Within TM, Cu₂NiCo(112̄0) surface [R3̄m] (7.4 Å thick film) is found to have a vacuum work function of 4.47 eV.
MoNb₂Ti₄(001) surface [P1̄] (18.1 Å thick film) was studied in DFT (PBEsol), where its vacuum work function equals 4.00 eV.
As substituting for Se in a sheet of Sn3S4Se2 (16.7% As) was studied in PBEsol+D3(BJ), where its vacuum work function equals 6.03 eV.
ZnAuLaCa(110) surface [F4̄3m] (5.2 Å thick film) was studied in r2SCAN meta-GGA, where its vacuum work function equals 2.87 eV.
Within r2SCAN meta-GGA, the (110) surface of OsAl [Pm-3m] (6.4 Å film) is found to have a vacuum work function of 4.87 eV.
Within HSE06 hybrid DFT, GaInCa₃(001) surface [Cmcm] (5.3 Å thick film) is found to have a vacuum work function of 3.05 eV.
A (001) surface slab of Sn₇Au₂Ni₄ (approximately 8 Å thick, indexed in the ordered unit cell, with Pb on the outermost Sn sites) was studied in HSE06 hybrid DFT, where its vacuum work function equals 4.52 eV.
AlNiLaMg(110) surface [Cmc2₁] (11.9 Å thick film) was studied in HSE06 hybrid DFT, where its vacuum work function equals 4.06 eV.
Within DFT (PBEsol), the (100) surface of Cd4HgO5 [C2/m] (9.6 Å film) is found to have a vacuum work function of 5.06 eV.
ordered BaSn₀.₅Ge₀.₅(010) surface [Amm2] (10.3 Å thick film) was studied in HSE06 hybrid DFT, where its vacuum work function equals 2.79 eV.
Cu₃Ni₃Ti₂(101̄0) surface [R32] (7.8 Å thick film) was studied in HISS, where its vacuum work function equals 4.28 eV.
AlYSi(101̄0) surface [P6̄2m] (18.1 Å thick film) was studied in rMS-RPBEl, where its vacuum work function equals 2.89 eV.
The (110) surface of ScZrNi2 [Fm-3m] (11.1 Å film) was studied in GAM, where its vacuum work function equals 3.51 eV.
Within HSE06 hybrid DFT, a (110) film of Hf3SiN (about 10 Å thick (on the ordered crystal's own axes)) is found to have a vacuum work function of 3.64 eV.
Within optB86b-vdW, Cu₄Ca₃Si₂(010) surface [C2/m] (8.0 Å thick film) is found to have a vacuum work function of 3.87 eV.
Within DFT (PBEsol), a (10-10) film of BaRh2In (about 12 Å thick (on the ordered crystal's own axes), with Ir for the outermost Rh) is found to have a vacuum work function of 3.36 eV.